Calculated properties

amorphous Al2O3 with 7.2 OH per nm², reaction O-H* + Hf(NMe2)4 → O-Hf(NMe2)3* + HNMe2 (Hf(NMe2)4 = tetrakis(dimethylamido)hafnium) at a full inhibitor layer of (dimethylamino)trimethylsilane (bound by SiMe3(NMe2) + H* → SiC3H9* + C2H7N; 2.7 per nm²), 1.11 nm² cell, gas at 10 Pa | transition-state theory on rev-vdW-DF2//r2SCAN+rVV10 (remark: not checked against measurements; one patch of a glass that a learned potential made; the slab has a lower form; with estimated vibrations) | log10(net TOF / s⁻¹) at 150 °C, without competing reactions -22.4 | log10(net TOF / s⁻¹) at 250 °C, without competing reactions -19.2 | log10(net TOF / s⁻¹) at 350 °C, without competing reactions -16.9
Si-terminated TaSi2(10-12) slab with Sn substituted at one Si site 4.2 Å below the surface | rev-vdW-DF2 | height h of Sn above the top atoms of the bare surface -4.08 angstrom | off-site displacement of Sn 0.08 angstrom | distance from the tin atom to its nearest silicon neighbor 2.68 angstrom | distance from the tin atom to its nearest tantalum neighbor 2.72 angstrom | Bader charge on Sn -0.14 e | maximum host-atom displacement 0.21 angstrom
the reaction Ti(N(CH3)2)(NH)* → Ti(N(CH3)2)N* + H* on N/Ti-terminated TiN(100) | optB88-vdW//rev-vdW-DF2 (remark: this method puts whole depositions too far uphill) | ΔE_rxn (species adsorbed separately) 0.79 eV
a shorted capacitor of wurtzite AlN (0001) between Ni-ended NiSi2(001) electrodes, 8 cation planes thick, fluorite-type NiSi2 strained to fit the film, abrupt single-domain model, at the interface that the polarization points toward | r2SCAN+rVV10 (remark: not checked against measurements; an electrode reconstructed) | area-normalised count of contacts from film aluminum to electrode silicon 1.3 per nm² | d_min(Al_film–Si_electrode) 2.76 angstrom | mean contact distance d(Al_film–Si_electrode) 2.76 angstrom
HF attack on an Al(OH)2(H2O)-NHAl(OH)2(H2O) cluster representing AlN with Al–N bond rupture in aqueous medium, 3 further explicit waters, etchant at 1 mol/L, a path on which the metal first binds the new group | LC-ωPBE-D3(BJ)/SMD//B3LYP-D4 (remark: this method missed its lab check; the metal has fewer neighbors than in many solids, so may react far more easily than its film; the metal may hold too few waters; ωB97M-V's barriers on metals are below measured ones; forms with a further bridge, which can be much lower, were left out) | maximum Gibbs energy rise from the reactants or any minimum to a later transition state at 25 °C 52.1 kJ/mol | log10 of the Eyring rate constant per bond (s⁻¹) at 25 °C and 1 M etchant 3.7
non-crystalline In–Ga–Zn oxide with [In]:[Ga]:[Zn] = 1:2:1, O atom (neighbours Zn at 1.98 Å (which has 5 O), Ga at 2.01 Å (5 O), In at 2.18 Å (5 O), In at 2.25 Å (5 O); 2.79 Å from the defect) at an O vacancy (charge +2; the missing O was bonded to 3 In; nearest metals In at 2.3 Å, In at 2.5 Å, In at 2.7 Å, Ga at 3.3 Å and Ga at 3.9 Å) | LAK on r2SCAN geometries (remark: such values missed their lab check; a learned potential made the glass) | ¹⁷O quadrupole coupling C_Q (eQV_zz/h) -1.75 MHz | EFG asymmetry parameter η 0.75
tetragonal CaNiN (P42/mmc), r2SCAN structure | r2SCAN + Boltzmann transport with a constant mean free path (remark: this method missed its lab check; a component's sign depends on the scattering that is assumed; so anisotropic that a polycrystal's value can lie far from the mean; numerically unsure, as it hardly conducts in one direction) | ordinary low-field Hall coefficient R_H for B ∥ a at 295 K (negative for electrons) 3.12 ×10⁻¹⁰ m³/C | initial slope dρ_H/dB of the ordinary Hall resistivity at 295 K for B ∥ c (negative if electron-like) -0.077 ×10⁻¹⁰ m³/C | direction-averaged initial slope dρ_H/dB of the ordinary Hall resistivity at 295 K (negative if electron-like) 2.05 ×10⁻¹⁰ m³/C
Ta(NH2)(HI)I on N-terminated ε-TaN(10-11) | optB88-vdW//rev-vdW-DF2 (remark: the same calculation in rev-vdW-DF2 missed its lab check; some starts fell apart, so it may be short-lived) | reaction energy to form it from solid tantalum and gaseous HI, NH3 and H2 -4.13 eV